Computed values

mBJ gives MgTlBiCl6 (P312, No. 149) an electron effective mass of 1.59 electron masses.